According to HSE06+D3(BJ), I2OOs (Immm, No. 71) has a DOS near EF (about ±0.2 eV) of 0.234 states/eV per atom and an average electron speed at the Fermi level of 8.175 10⁵ m/s.
According to mBEEF, Au3Hg2 (I4/mmm, No. 139) (remark: doubtful) has a DOS near EF (about ±0.2 eV) of 0.314 states/eV per atom.
According to GGA-PBEsol, Ba2Cu3Ga (Pmm2, No. 25) has a DOS near EF (about ±0.2 eV) of 0.611 states/eV per atom, an arithmetic mean of the Voigt and Reuss shear moduli of 15.37 GPa, an isotropic Young's modulus in the Voigt–Reuss–Hill (VRH) scheme of 41.28 GPa, an isotropic Poisson ratio (VRH) of 0.343, a longitudinal sound velocity vl (polycrystalline) of 3.239 km/s and a polycrystalline transverse sound velocity of 1.584 km/s.
According to HISS, CuTi5 (Cmmm, No. 65) has a DOS near EF (about ±0.2 eV) of 0.696 states/eV per atom.
At the optPBE-vdW level, Fe3Se (Cmcm) (remark: doubtful: it relaxed to a cell whose proportions differ from the given one's by over 8%) shows a DOS near EF (about ±0.2 eV) of 0.988 states/eV per atom, a spin polarisation of the electronic states near the Fermi level of -41.15 % and a max. atomic spin moment ms of 2.697 Bohr magnetons.
At the HISS level, AuCuY2 (Fm-3m, No. 225) shows a DOS near EF (about ±0.2 eV) of 0.431 states/eV per atom and an average electron speed at the Fermi level of 5.854 10⁵ m/s.
At the LDA level, AlZr6Sn (P-6m2) shows a DOS near EF (about ±0.2 eV) of 0.660 states/eV per atom.
According to r²SCAN-L, CaTiNbIr2 (I-4m2) has a DOS near EF (about ±0.2 eV) of 0.627 states/eV per atom.
According to r²SCAN+D3(BJ)-ATM, NSiTiW (Pmm2, No. 25) has a DOS near EF (about ±0.2 eV) of 0.311 states/eV per atom, an average electron speed at the Fermi level of 4.585 10⁵ m/s, a direction-averaged ωp of 3.974 eV and a ρ × λ (directional average) of 16.23 10⁻¹⁶ Ω m².
At the HSE level, Ni2C (I4/mcm) (remark: doubtful) shows a DOS near EF (about ±0.2 eV) of 0.132 states/eV per atom.
At the LDA level, NiPdZn5 (P4/mmm) shows a DOS near EF (about ±0.2 eV) of 0.387 states/eV per atom.
According to HSEsol, Al3RuTaTi (Amm2, No. 38) has a DOS near EF (about ±0.2 eV) of 0.451 states/eV per atom.
At the HSE level, CNb2Si (P6_3/mmc, No. 194) (on the lattice of Nb2GaC) shows a DOS near EF (about ±0.2 eV) of 0.467 states/eV per atom.
According to N12, B11 AuTi (P4/nmm, No. 129) has a DOS near EF (about ±0.2 eV) of 0.556 states/eV per atom and an average electron speed at the Fermi level of 4.010 10⁵ m/s.
At the optB86b-vdW level, Ga3B2P3Sb2 (R3m) (+0.5% biaxial strain in the (0001) plane) shows a DOS near EF (about ±0.2 eV) of 0.111 states/eV per atom.
According to GGA-PBEsol, Cd2Hf3Ru (P4/mmm, No. 123) has a DOS near EF (about ±0.2 eV) of 0.726 states/eV per atom, an arithmetic mean of the Voigt and Reuss shear moduli of 48.08 GPa, an isotropic Young's modulus in the Voigt–Reuss–Hill (VRH) scheme of 128.2 GPa, a second-order elastic constant C11 of 195.3 GPa, a second-order elastic constant C12 of 99.10 GPa and a second-order elastic constant C13 of 110.2 GPa.
At the LDA level, CdPb2SeTe2 (Imm2, No. 44) shows a DOS near EF (about ±0.2 eV) of 0.162 states/eV per atom.
At the vdW-DF3-opt2 level, V3C2 (R-3c) shows a DOS near EF (about ±0.2 eV) of 0.667 states/eV per atom.
According to r²SCAN+SOC, AlLi2Pt (F-43m, No. 216) has a DOS near EF (about ±0.2 eV) of 0.315 states/eV per atom and an average electron speed at the Fermi level of 8.856 10⁵ m/s.
According to SCC-DFTB (tight binding), 2H-elemental silver (+6.75% shear strain between [0001] and [11-20]) has a DOS near EF (about ±0.2 eV) of 0.346 states/eV per atom, an average electron speed at the Fermi level of 11.23 10⁵ m/s, an E(ε) − E(0) of 3.196 meV atom⁻¹ and a shearing stress (τ) of 0.789 GPa.
At the rMS-RPBEl level, A15 V3Si (Pm-3n) (+1.6% uniaxial strain along [111]) shows a DOS near EF (about ±0.2 eV) of 1.395 states/eV per atom, an E(ε) − E(0) of -0.846 meV atom⁻¹ and an applied uniaxial stress (σ > 0 for tension) of 1.280 GPa.
At the HSE level, In4LaCd (P4/mmm) shows a DOS near EF (about ±0.2 eV) of 0.513 states/eV per atom.
At the rVV10 level, MgPdTe (F-43m) shows a DOS near EF (about ±0.2 eV) of 0.120 states/eV per atom.
At the HSE level, CrTi4 (I4/m, No. 87) (+1.5% biaxial strain in the (001) plane) shows a DOS near EF (about ±0.2 eV) of 0.671 states/eV per atom, an E(ε) − E(0) of 5.441 meV atom⁻¹ and a mean in-plane stress (negative in compression) of 3.727 GPa.
According to GGA-PBEsol, Al3Ni2Ru (P4/mmm, No. 123) has a DOS near EF (about ±0.2 eV) of 0.369 states/eV per atom, an arithmetic mean of the Voigt and Reuss shear moduli of 100.6 GPa, an isotropic Young's modulus in the Voigt–Reuss–Hill (VRH) scheme of 255.4 GPa, a second-order elastic constant C11 of 270.9 GPa, a second-order elastic constant C12 of 150.8 GPa and a second-order elastic constant C13 of 124.9 GPa.
At the mBEEF level, Co3NiRh2Ti2 (Fmmm, No. 69) (-1.2% uniaxial strain along [001]) shows a DOS near EF (about ±0.2 eV) of 0.748 states/eV per atom.
According to HSE12+SOC, LaNiZnGa (R3m) has a DOS near EF (about ±0.2 eV) of 0.494 states/eV per atom and an average electron speed at the Fermi level of 4.338 10⁵ m/s.
At the HSE level, AuIn2Ir (Fm-3m, No. 225) shows a DOS near EF (about ±0.2 eV) of 0.327 states/eV per atom and an average electron speed at the Fermi level of 10.67 10⁵ m/s.
According to rSCAN, VNi6Bi (P4/mmm) (-3% biaxial strain in the (001) plane, other dimensions held) (remark: doubtful: the average over energy may be far from the value at the Fermi level itself, and can even change the other way) has a DOS near EF (about ±0.2 eV) of 0.697 states/eV per atom.
At the GGA-PBEsol level, FeZr2 (Cmcm, No. 63) shows a DOS near EF (about ±0.2 eV) of 0.862 states/eV per atom, a spin polarisation of the electronic states near the Fermi level of 6.86 % and a max. atomic spin moment ms of 0.218 Bohr magnetons.
At the GGA-PBEsol level, NiRhZnZr (F-43m, No. 216) shows a DOS near EF (about ±0.2 eV) of 0.724 states/eV per atom and an average electron speed at the Fermi level of 3.876 10⁵ m/s.
According to GGA-PBEsol, F6MoSr (C2/m, No. 12) (-0.75% biaxial strain in the (100) plane) has a DOS near EF (about ±0.2 eV) of 0.924 states/eV per atom, a spin polarisation of the electronic states near the Fermi level of 100 %, a max. atomic spin moment ms of 1.644 Bohr magnetons, an E(ε) − E(0) of 0.766 meV atom⁻¹ and a mean in-plane stress (negative in compression) of -0.651 GPa.